{"formula": "Hf0.5Zr0.5O2:Ce (Pca2₁, Ce on 6.25% of cation sites)", "case": "(111) thin film under +2% biaxial strain, one quasirandom Hf15Zr15Ce2O64 supercell", "xc": "r2SCAN+rVV10", "ECN(Ce)": 6.6, "mean bond length around Ce [angstrom]": 2.274, "ECN(Hf)": 6.7, "mean bond length around Hf [angstrom]": 2.146, "ECN(Zr)": 6.6, "mean bond length around Zr [angstrom]": 2.155}
{"formula": "monoclinic (P21/c) Hf0.5Zr0.5O2 with Y on 12.5% of the cation sites, Ce on 6.25% of the cation sites and compensating vacancies on 3.12% of the O sites", "case": "stress-free, one quasi-random Hf13Zr13Y4Ce2O62 cell", "xc": "r2SCAN+rVV10", "remark": "the monoclinic phase is strongly distorted", "ECN(Ce)": 7.1, "mean bond length around Ce [angstrom]": 2.299, "ECN(O)": 3.3, "mean bond length around O [angstrom]": 2.147}
{"formula": "Hf0.5Zr0.5O2:Ce (Pca2₁, Ce on 12.5% of cation sites)", "case": "(111) thin film under +2% biaxial strain, one quasirandom Hf14Zr14Ce4O64 supercell", "xc": "r2SCAN+rVV10", "ECN(Ce)": 6.7, "mean bond length around Ce [angstrom]": 2.282, "ECN(Hf)": 6.7, "mean bond length around Hf [angstrom]": 2.147, "ECN(Zr)": 6.6, "mean bond length around Zr [angstrom]": 2.156}
{"formula": "m-HfO2 (P21/c) with 12.5 cat.% Ce clustered on adjacent cation sites", "case": "fully relaxed Hf28Ce4O64 supercell", "xc": "r2SCAN+rVV10", "ECN(Ce)": 6.7, "mean bond length around Ce [angstrom]": 2.250, "ECN(Hf)": 6.7, "mean bond length around Hf [angstrom]": 2.132, "ECN(O)": 3.4, "mean bond length around O [angstrom]": 2.144}